DFT results

Crystal  Case  Method  Mean length of its N-Si bonds to the surface (before the kick) [Å]  N-H bond length within the group (before the kick) [Å]  Total Bader charge of the group (before the kick) [e]  Bader charge of the kicked N (before the kick) [e]  Mean Bader charge of the Si bonded to it (before the kick) [e]
initially bare β-Si3N4(10-10), then modified (added HF: 0.8 per nm²)  recoil ejection of NH from the surface, kick along the outward normal to the group NH as a whole, which has 2 N-Si bonds to the surface and whose N lies 2.06 Å below the highest atom, 1.32 nm² cell at 0 K  r²SCAN  1.70  1.02  -1.51  -2.00  3.08